Simulation summary

Within DFT-r2SCAN, the Mn6Mo5Si8 (100) surface in Pnma, no. 62 is found to have a surface energy of 2.1 J/m². the Zn6Ca2Ge3 (21-31) surface in P-62m, no. 189 was studied in DFT-r2SCAN, where its surface energy equals 0.9 J/m². Within r²SCAN+rVV10, the SnCu2Tl2Te4 (123) surface in Ibam, no. 72 is found to have a surface energy of 0.4 J/m². the Zr2HfN4 (101) surface in Pnma, no. 62 was studied in DFT-r2SCAN, where its surface energy equals 1.7 J/m². Within DFT (LDA), the (103) surface of BaAuSn3 in I4mm is found to have a surface energy of 0.7 J/m². Within r²SCAN+rVV10, the ZrCu2Te3 (40-1) surface in C2/m, no. 12 is found to have a surface energy of 0.4 J/m². Within DFT-r2SCAN, the In5Y3 (112) surface in Cmcm, no. 63 is found to have a surface energy of 1.0 J/m². Within DFT-r2SCAN, the RuHf7BaO16 (1-20) surface in P1, no. 1 is found to have a surface energy of 1.1 J/m². the RuAuTe4 (10-1) surface in P2/m, no. 10 was studied in DFT-r2SCAN, where its surface energy equals 0.5 J/m². Within DFT-r2SCAN, the Ni5B3 (213) surface in I4/mcm, no. 140 (no spin) is found to have a surface energy of 2.2 J/m². the Au16MoY15 (100) surface in Fm-3m, no. 225 was studied in DFT-r2SCAN, where its surface energy equals 1.3 J/m². the iron trialuminide (221) surface in P4_2/mnm, no. 136 (no spin) was studied in r²SCAN+rVV10 (remark: may be polar), where its surface energy equals 2.2 J/m². the Y5Ge3C (11-20) surface in P6_3/mcm, no. 193 was studied in r²SCAN+rVV10, where its surface energy equals 1.4 J/m². The (110) surface of Ag15CuAl16Se8S24 in P1 was studied in DFT-r2SCAN, where its surface energy equals 0.6 J/m². the strontium bromoiodide (101) surface in Pnma, no. 62 was studied in r²SCAN+rVV10, where its surface energy equals 0.4 J/m². the AgCu2Y2 (061) surface in Cmmm, no. 65 was studied in DFT-r2SCAN, where its surface energy equals 1.2 J/m². Within DFT-PBEsol, the AlAg2Sr2 (100) surface in Fdd2, no. 43 is found to have a surface energy of 0.7 J/m². the WUC2 (011) surface in Pnma, no. 62 was studied in DFT-r2SCAN, where its surface energy equals 2.5 J/m². the ZnSr2O3 (310) surface in Cmc2_1, no. 36 was studied in DFT-r2SCAN, where its surface energy equals 0.5 J/m². Within DFT-r2SCAN, the BiZnBaAs (103) surface in I4/mmm, no. 139 is found to have a surface energy of 0.5 J/m². Within DFT-r2SCAN, the GdKS2 (0001) surface in R-3m, no. 166 is found to have a surface energy of 0.6 J/m². the Cd8Se7S (110) surface in F-43m, no. 216 was studied in DFT-r2SCAN, where its surface energy equals 0.4 J/m². the SrH2O (100) surface in P2_1/m, no. 11 was studied in DFT-r2SCAN, where its surface energy equals 0.3 J/m². the MoW (112) surface in Cmmm, no. 65 was studied in DFT-r2SCAN, where its surface energy equals 3.5 J/m².